Relaxed structures from a DFT study of O2 adsorbed on bare monoclinic ZrO2(001)

They can include metastable forms and reference structures, such as a clean host or a free molecule. Learned potentials proposed many of the starting structures, and made any amorphous part.

A slab (O66Zr32, net moment 2 μB), relaxed in r2SCAN+rVV10 with the first 24 atoms held:
98
Lattice="10.2553 0 0 0 10.4642 0 0 0 27" pbc="T T F"
O 4.068 3.734 5
O 9.196 3.734 5
O 4.068 8.966 5
O 9.196 8.966 5
O 1.314 1.067 5.239
O 6.441 1.067 5.239
O 1.314 6.299 5.239
O 6.441 6.299 5.239
Zr 2.827 5.001 5.897
Zr 7.954 5.001 5.897
Zr 2.827 10.233 5.897
Zr 7.954 10.233 5.897
Zr 0.121 2.426 6.085
Zr 5.249 2.426 6.085
Zr 0.121 7.658 6.085
Zr 5.249 7.658 6.085
O 1.55 3.726 6.686
O 6.678 3.726 6.686
O 1.55 8.959 6.686
O 6.678 8.959 6.686
O 3.697 1.302 6.989
O 8.825 1.302 6.989
O 3.697 6.534 6.989
O 8.825 6.534 6.989
O 3.953 3.989 7.613
O 9.08 3.99 7.613
O 3.952 9.222 7.615
O 9.081 9.222 7.612
O 0.931 1.583 7.97
O 6.058 1.584 7.97
O 0.931 6.815 7.968
O 6.059 6.815 7.969
Zr 2.489 2.841 8.506
Zr 7.617 2.841 8.505
Zr 2.488 8.073 8.506
Zr 7.618 8.073 8.504
Zr 4.81 0.238 8.811
Zr 9.938 0.236 8.81
Zr 4.811 5.468 8.809
Zr 9.938 5.47 8.81
O 1.23 4.186 9.339
O 6.359 4.185 9.34
O 1.23 9.416 9.342
O 6.361 9.421 9.336
O 3.27 1.331 9.736
O 8.4 1.332 9.733
O 3.273 6.563 9.731
O 8.4 6.564 9.732
O 3.613 3.898 10.248
O 8.741 3.901 10.248
O 8.745 9.134 10.245
O 3.613 9.133 10.252
O 0.526 1.048 10.646
O 5.652 1.047 10.647
O 0.529 6.284 10.642
O 5.653 6.276 10.645
Zr 2.078 5 11.169
Zr 7.204 4.996 11.172
Zr 2.077 10.23 11.173
Zr 7.205 10.229 11.168
Zr 4.393 2.39 11.483
Zr 9.522 2.395 11.478
Zr 4.398 7.625 11.477
Zr 9.529 7.63 11.478
O 0.821 3.659 12.011
O 5.951 3.651 12.012
O 0.836 8.884 12.02
O 5.965 8.873 11.999
O 2.929 1.238 12.377
O 8.053 1.248 12.37
O 2.931 6.479 12.367
O 8.061 6.48 12.367
O 3.187 3.933 12.981
O 8.314 3.935 12.989
O 3.197 9.164 13.005
O 8.326 9.166 12.977
O 0.199 1.516 13.303
O 5.322 1.514 13.31
O 5.328 6.75 13.304
O 0.207 6.752 13.302
Zr 1.626 2.825 13.895
Zr 6.76 2.81 13.895
Zr 1.637 8.05 13.907
Zr 6.774 8.043 13.885
Zr 4.045 0.239 14.106
Zr 9.173 0.24 14.082
Zr 4.057 5.461 14.079
Zr 9.184 5.471 14.082
O 0.433 4.177 14.747
O 5.57 4.171 14.742
O 0.419 9.4 14.743
O 5.615 9.424 14.719
O 7.94 1.511 14.986
O 2.82 1.554 14.982
O 2.796 6.701 14.981
O 7.947 6.737 14.983
O 3.076 9.359 16.15
O 2.512 9.737 17.146

A slab (O66Zr32, net moment 2 μB), relaxed in r2SCAN+rVV10 with the first 24 atoms held:
98
Lattice="10.2553 0 0 0 10.4642 0 0 0 27" pbc="T T F"
O 4.068 3.734 5
O 9.196 3.734 5
O 4.068 8.966 5
O 9.196 8.966 5
O 1.314 1.067 5.239
O 6.441 1.067 5.239
O 1.314 6.299 5.239
O 6.441 6.299 5.239
Zr 2.827 5.001 5.897
Zr 7.954 5.001 5.897
Zr 2.827 10.233 5.897
Zr 7.954 10.233 5.897
Zr 0.121 2.426 6.085
Zr 5.249 2.426 6.085
Zr 0.121 7.658 6.085
Zr 5.249 7.658 6.085
O 1.55 3.726 6.686
O 6.678 3.726 6.686
O 1.55 8.959 6.686
O 6.678 8.959 6.686
O 3.697 1.302 6.989
O 8.825 1.302 6.989
O 3.697 6.534 6.989
O 8.825 6.534 6.989
O 3.952 3.99 7.615
O 9.081 3.99 7.611
O 3.953 9.221 7.613
O 9.08 9.222 7.613
O 0.931 1.583 7.968
O 6.059 1.583 7.969
O 0.931 6.815 7.97
O 6.058 6.816 7.97
Zr 2.488 2.84 8.505
Zr 7.618 2.84 8.504
Zr 2.489 8.073 8.506
Zr 7.617 8.073 8.505
Zr 4.811 0.235 8.809
Zr 9.938 0.238 8.81
Zr 4.81 5.47 8.811
Zr 9.939 5.468 8.81
O 1.23 4.184 9.341
O 6.361 4.189 9.335
O 1.23 9.418 9.339
O 6.359 9.417 9.34
O 3.273 1.331 9.731
O 8.4 1.332 9.732
O 3.27 6.563 9.736
O 8.4 6.564 9.733
O 8.746 3.902 10.244
O 3.613 9.13 10.248
O 8.741 9.133 10.248
O 3.614 3.9 10.252
O 5.653 1.044 10.645
O 0.529 1.052 10.642
O 0.527 6.28 10.646
O 5.653 6.279 10.647
Zr 2.078 4.998 11.173
Zr 7.206 4.996 11.167
Zr 2.078 10.232 11.169
Zr 7.204 10.228 11.172
Zr 4.398 2.392 11.477
Zr 9.529 2.398 11.478
Zr 4.393 7.622 11.483
Zr 9.523 7.627 11.478
O 5.966 3.64 11.998
O 0.837 3.65 12.019
O 0.821 8.891 12.011
O 5.952 8.883 12.012
O 2.931 1.247 12.368
O 8.061 1.248 12.367
O 2.93 6.47 12.378
O 8.054 6.48 12.37
O 3.198 3.932 13.005
O 8.327 3.933 12.976
O 3.188 9.165 12.98
O 8.315 9.166 12.989
O 0.207 1.519 13.302
O 5.328 1.517 13.304
O 0.2 6.748 13.303
O 5.323 6.746 13.309
Zr 1.638 2.816 13.906
Zr 6.776 2.809 13.884
Zr 6.76 8.042 13.895
Zr 1.628 8.056 13.895
Zr 4.057 0.228 14.079
Zr 9.185 0.238 14.082
Zr 4.046 5.47 14.106
Zr 9.174 5.472 14.082
O 0.421 4.168 14.742
O 5.617 4.192 14.718
O 0.435 9.409 14.746
O 5.57 9.402 14.742
O 2.796 1.468 14.982
O 7.948 1.503 14.983
O 7.941 6.742 14.986
O 2.821 6.785 14.982
O 3.077 4.132 16.149
O 2.507 4.511 17.141

A slab (O66Zr32, net moment 2 μB), relaxed in r2SCAN+rVV10 with the first 24 atoms held:
98
Lattice="10.2553 0 0 0 10.4642 0 0 0 27" pbc="T T F"
O 4.068 3.734 5
O 9.196 3.734 5
O 4.068 8.966 5
O 9.196 8.966 5
O 1.314 1.067 5.239
O 6.441 1.067 5.239
O 1.314 6.299 5.239
O 6.441 6.299 5.239
Zr 2.827 5.001 5.897
Zr 7.954 5.001 5.897
Zr 2.827 10.233 5.897
Zr 7.954 10.233 5.897
Zr 0.121 2.426 6.085
Zr 5.249 2.426 6.085
Zr 0.121 7.658 6.085
Zr 5.249 7.658 6.085
O 1.55 3.726 6.686
O 6.678 3.726 6.686
O 1.55 8.959 6.686
O 6.678 8.959 6.686
O 3.697 1.302 6.989
O 8.825 1.302 6.989
O 3.697 6.534 6.989
O 8.825 6.534 6.989
O 3.953 3.989 7.613
O 9.08 3.99 7.613
O 3.952 9.222 7.614
O 9.081 9.222 7.612
O 0.931 1.582 7.969
O 6.058 1.583 7.969
O 0.931 6.815 7.968
O 6.059 6.815 7.969
Zr 2.489 2.841 8.506
Zr 7.617 2.841 8.505
Zr 2.488 8.073 8.506
Zr 7.618 8.072 8.504
Zr 4.81 0.237 8.811
Zr 9.939 0.236 8.81
Zr 4.811 5.468 8.809
Zr 9.938 5.47 8.81
O 1.23 4.186 9.339
O 6.359 4.185 9.34
O 1.23 9.416 9.341
O 6.361 9.42 9.336
O 3.271 1.33 9.735
O 8.4 1.332 9.732
O 3.273 6.563 9.731
O 8.4 6.564 9.732
O 3.613 3.897 10.248
O 8.741 3.901 10.248
O 8.745 9.134 10.246
O 3.614 9.132 10.252
O 0.526 1.048 10.646
O 5.653 1.046 10.647
O 0.529 6.283 10.642
O 5.653 6.276 10.645
Zr 2.078 4.999 11.169
Zr 7.203 4.995 11.172
Zr 2.077 10.23 11.173
Zr 7.205 10.229 11.168
Zr 4.392 2.389 11.483
Zr 9.523 2.394 11.477
Zr 4.399 7.625 11.477
Zr 9.529 7.629 11.477
O 5.952 3.649 12.013
O 0.821 3.659 12.011
O 0.837 8.882 12.018
O 5.964 8.874 12.001
O 2.929 1.239 12.376
O 8.055 1.247 12.37
O 2.932 6.479 12.368
O 8.061 6.479 12.367
O 3.188 3.933 12.98
O 8.315 3.933 12.989
O 3.197 9.164 13.003
O 8.327 9.166 12.979
O 0.2 1.516 13.302
O 5.324 1.51 13.309
O 5.329 6.749 13.303
O 0.207 6.75 13.302
Zr 1.628 2.824 13.894
Zr 6.76 2.809 13.895
Zr 1.639 8.046 13.905
Zr 6.775 8.041 13.885
Zr 4.047 0.236 14.107
Zr 9.176 0.24 14.082
Zr 4.058 5.46 14.078
Zr 9.184 5.47 14.082
O 0.435 4.177 14.746
O 5.571 4.169 14.742
O 0.426 9.4 14.738
O 5.612 9.418 14.725
O 7.941 1.508 14.986
O 2.822 1.552 14.978
O 2.804 6.704 14.983
O 7.946 6.735 14.983
O 3.062 9.405 16.198
O 3.623 8.806 17.079
